DFT results

| compound | case | functional | d_min(Co-Al) at the Co solute [Å] | d_min(Co-Ni) at the Co solute [Å] | Co solute charge from Bader analysis [e] | m_Hirshfeld of the Co solute [Bohr magnetons] | V_Vor(Co solute) [Å³] |
|---|---|---|---|---|---|---|---|
| substitutional Co on the Ni sublattice at the Σ7 (321)/[-111] STGB in CsCl-type NiAl | preferred segregation site, areal solute density 1/0.92 nm⁻² | DFT (r2SCAN) | 2.38 | 2.79 | -2.12 | 0.98 | 11.6 |